Calculated properties

When wurtzite ZnO with La on 8.33% of the cation sites and compensating vacancies on 4.17% of the cation sites (stress-free, one quasi-random Zn42La4O48 cell, uniform polarization reversal through the layered hexagonal structure) is calculated with PBEsol (remark: not checked against measurements), the energy barrier for polarization reversal is 123.2 meV per formula unit, the relative energy of the reversed state (initial state = 0, dopants not redistributed) is 15.9 meV per formula unit and the half of the polarisation reversal 2P_s along the c-axis is 88.1 μC/cm2.

When Nd-substituted wurtzite GaN (25% cation-site substitution) (zero stress, single Ga₃₆Nd₁₂N₄₈ SQS, lowest-energy unconstrained switching path found, 48 f.u. reversed) is calculated with HSE06 on r2SCAN+rVV10 geometries (remark: not checked against measurements; the saddle is unconfirmed), the energy barrier for polarization reversal is 62.4 meV per formula unit.

We ran PBEsol on polar orthorhombic (Pca21) ZrO₂ with Y on 3.12% of the cation sites and Cl on 1.56% of the anion sites (zero stress, single Zr₃₁YO₆₃Cl SQS, lowest-energy unconstrained switching path found, 32 f.u. reversed) (remark: not checked against measurements) and found that its energy barrier for polarization reversal is 38.8 meV per formula unit.

We ran r2SCAN on polar orthorhombic (Pca21) HfO2 with Be on 3.12% of the cation sites and compensating vacancies on 1.56% of the O sites ((111) film at 0% biaxial strain, one quasi-random Hf31BeO63 cell, lowest unconstrained path found for polarization reversal in 32 formula units) (remark: not checked against measurements) and found that its energy barrier for polarization reversal is 45.9 meV per formula unit.

When La,Nb-codoped polar orthorhombic HfO₂ (Pca2₁) with 6.25% La and 6.25% Nb on the cation sites (Hf₂₈La₂Nb₂O₆₄ SQS (one configuration), (001) film strained biaxially by -2%, collective polarization reversal with role reversal of polar and spacer layers) is calculated with LDA (remark: not checked against measurements), the energy barrier for polarization reversal is 53.0 meV per formula unit, the relative energy of the reversed state (initial state = 0, dopants not redistributed) is -2.6 meV per formula unit and the half of the polarisation reversal 2P_s along the c-axis is 59.6 μC/cm2.

When Pca2_1 ZrO₂:Sr with 3.12% Sr on the cation sublattice and 1.56% compensating plus 3.12% uncompensated V_O on the O sublattice (fully relaxed, one Zr₃₁SrO₆₁ SQS, uniform switching through the tetragonal P4_2/nmc structure) is calculated with PBEsol (remark: not checked against measurements), the energy barrier for polarization reversal is 38.7 meV per formula unit, the relative energy of the reversed state (initial state = 0, dopants not redistributed) is 30.6 meV per formula unit and the half of the polarisation reversal 2P_s along the c-axis is 46.9 μC/cm2.

When Co-substituted wurtzite ZnO (8.33% cation-site substitution) (zero stress, single Zn₄₄Co₄O₄₈ SQS, lowest-energy unconstrained switching path found, 48 f.u. reversed) is calculated with r2SCAN (remark: not checked against measurements; a structure has almost no gap, so the k-mesh may be too coarse), the energy barrier for polarization reversal is 61.2 meV per formula unit.

We ran HSE06 on r2SCAN+rVV10 geometries on polar orthorhombic (Pca21) ZrO2 with Sc on 12.5% of the cation sites and compensating vacancies on 3.12% of the O sites ((001) film at +2% biaxial strain, one quasi-random Zr28Sc4O62 cell, uniform polarization reversal with the polar and spacer layers swapping roles) (remark: not checked against measurements; the polar phase is strongly distorted) and found that its energy barrier for polarization reversal is 21.9 meV per formula unit.

We ran LDA on ZrO₂:Ce (Pca2₁, Ce on 12.5% of cation sites) ((111) thin film, in-plane biaxial strain -2%, one Zr₂₈Ce₄O₆₄ quasirandom supercell, homogeneous ferroelectric switching with the path passing through the tetragonal polymorph) (remark: not checked against measurements) and found that its energy barrier for polarization reversal is 20.5 meV per formula unit, its relative energy of the reversed state (initial state = 0, dopants not redistributed) is 11.2 meV per formula unit and its half of the polarisation reversal 2P_s along the c-axis is 51.4 μC/cm2.

We ran PBEsol on erbium-doped ZrO₂ in the polar Pca2_1 phase, Er on 6.25% of cation sites with compensating V_O on 1.56% of O sites ((001) epitaxial film, biaxial strain of +2%, alloy modelled by one Zr₃₀Er₂O₆₃ SQS, spatially uniform switching by oxygen transit through the metal planes, via Pbcm) (remark: not checked against measurements) and found that its energy barrier for polarization reversal is 142.4 meV per formula unit, its relative energy of the reversed state (initial state = 0, dopants not redistributed) is 2.8 meV per formula unit and its half of the polarisation reversal 2P_s along the c-axis is 68.7 μC/cm2.

When wurtzite AlN with Ca on 8.33% of the cation sites and Hf on 8.33% of the cation sites ((0001) film at +2% biaxial strain, one quasi-random Al40Ca4Hf4N48 cell, lowest unconstrained path found for polarization reversal in 48 formula units) is calculated with PBEsol (remark: not checked against measurements), the energy barrier for polarization reversal is 60.3 meV per formula unit.

When wurtzite Al₀.₇₅Sc₀.₂₅N co-doped with Ca (4.17% of cation sites) and Si (4.17% of cation sites) (no applied stress, one quasirandom Al₃₂Sc₁₂Si₂Ca₂N₄₈ supercell, single-domain homogeneous reversal by way of the h-BN-type structure) is calculated with r2SCAN (remark: not checked against measurements), the energy barrier for polarization reversal is 147.4 meV per formula unit, the relative energy of the reversed state (initial state = 0, dopants not redistributed) is 16.6 meV per formula unit and the half of the polarisation reversal 2P_s along the c-axis is 115.4 μC/cm2.

When yttrium-doped HfO₂ in the polar Pca2_1 phase, Y on 6.25% of cation sites with compensating V_O on 1.56% of O sites ((111) film, +3% biaxial strain, one Hf₃₀Y₂O₆₃ SQS, lowest-barrier unconstrained switching path found, 32 f.u.) is calculated with r2SCAN+rVV10 (remark: not checked against measurements), the energy barrier for polarization reversal is 21.0 meV per formula unit.

We ran HSE06 on r2SCAN+rVV10 geometries on zinc-doped ZrO₂ in the polar Pca2_1 phase, Zn on 3.12% of cation sites with compensating V_O on 1.56% of O sites ((111) film, +2% biaxial strain, one Zr₃₁ZnO₆₃ SQS, lowest-barrier unconstrained switching path found, 32 f.u.) (remark: not checked against measurements) and found that its energy barrier for polarization reversal is 10.7 meV per formula unit.

We ran HSE06 on r2SCAN+rVV10 geometries on wurtzite AlN co-doped with Mg (8.33% of cation sites) and Zr (8.33% of cation sites) (-1% biaxially strained (0001) film, disorder represented by a single Al₄₀Mg₄Zr₄N₄₈ SQS, concerted polarization flip through the flat-layered hexagonal structure) (remark: not checked against measurements) and found that its energy barrier for polarization reversal is 389.2 meV per formula unit.

We ran HSE06 on r2SCAN+rVV10 geometries on wurtzite Al0.75Sc0.25N with Mg on 4.17% of the cation sites and Hf on 4.17% of the cation sites (stress-free, one quasi-random Al32Sc12Hf2Mg2N48 cell, uniform polarization reversal through the layered hexagonal structure) (remark: not checked against measurements) and found that its energy barrier for polarization reversal is 85.4 meV per formula unit.

When Al,Gd-codoped polar orthorhombic (Pca2_1) Hf₀.₅Zr₀.₅O₂ with Al on 3.12% and Gd on 3.12% of the cation sites and compensating vacancies on 1.56% of the O sites (zero stress, single Hf₁₅Zr₁₅AlGdO₆₃ SQS, lowest-energy unconstrained switching path found, 32 f.u. reversed) is calculated with r2SCAN (remark: not checked against measurements), the energy barrier for polarization reversal is 28.3 meV per formula unit.

When wurtzite AlN co-doped with Be (4.17% of cation sites) and Si (4.17% of cation sites) (no applied stress, one quasirandom Al₄₄Be₂Si₂N₄₈ supercell, single-domain homogeneous reversal by way of the h-BN-type structure) is calculated with r2SCAN (remark: not checked against measurements), the energy barrier for polarization reversal is 250.3 meV per formula unit, the relative energy of the reversed state (initial state = 0, dopants not redistributed) is -0.6 meV per formula unit and the half of the polarisation reversal 2P_s along the c-axis is 136.4 μC/cm2.

We ran r2SCAN+rVV10 on wurtzite AlN co-doped with In (12.5% of cation sites) and Gd (12.5% of cation sites) (zero stress, single Al₃₆In₆Gd₆N₄₈ SQS, lowest-energy unconstrained switching path found, 48 f.u. reversed) (remark: not checked against measurements) and found that its energy barrier for polarization reversal is 75.3 meV per formula unit.

We ran r2SCAN on wurtzite AlN co-doped with Mg (37.5% of cation sites) and Mo (12.5% of cation sites) (zero stress, single Al₂₄Mg₁₈Mo₆N₄₈ SQS, lowest-energy unconstrained switching path found, 48 f.u. reversed) (remark: not checked against measurements; an electronic state is unsure; a structure has almost no gap, so the k-mesh may be too coarse; the saddle is unconfirmed; a structure wasn't relaxed in its final electronic state; sensitive to the k-mesh or electronic state) and found that its energy barrier for polarization reversal is 34.3 meV per formula unit.

When aluminum-doped Hf₀.₂₅Zr₀.₇₅O₂ in the polar Pca2_1 phase, Al on 6.25% of cation sites with compensating V_O on 1.56% of O sites (stress-free cell, one SQS of composition Zr₂₃Hf₇Al₂O₆₃, uniform +P to -P reversal, polar ↔ spacer layers) is calculated with HSE06 on r2SCAN+rVV10 geometries (remark: not checked against measurements), the energy barrier for polarization reversal is 31.2 meV per formula unit.

We ran PBEsol on wurtzite AlN co-doped with Ca (16.7% of cation sites) and Si (16.7% of cation sites) (-2% biaxially strained (0001) film, disorder represented by a single Al₃₂Ca₈Si₈N₄₈ SQS, concerted polarization flip through the flat-layered hexagonal structure) (remark: not checked against measurements) and found that its energy barrier for polarization reversal is 547.1 meV per formula unit, its relative energy of the reversed state (initial state = 0, dopants not redistributed) is -9.5 meV per formula unit and its half of the polarisation reversal 2P_s along the c-axis is 136.1 μC/cm2.

We ran LDA on beryllium-doped Hf₀.₅Zr₀.₅O₂ in the polar Pca2_1 phase, Be on 3.12% of cation sites with compensating V_O on 1.56% of O sites ((001) film, 0% biaxial strain, one Zr₁₆Hf₁₅BeO₆₃ SQS, lowest-barrier unconstrained switching path found, 32 f.u.) (remark: not checked against measurements) and found that its energy barrier for polarization reversal is 25.8 meV per formula unit.

When wurtzite AlN with Be on 4.17% of the cation sites and Zr on 4.17% of the cation sites (stress-free, one quasi-random Al44Be2Zr2N48 cell, lowest unconstrained path found for polarization reversal in 48 formula units) is calculated with PBEsol (remark: not checked against measurements), the energy barrier for polarization reversal is 80.3 meV per formula unit.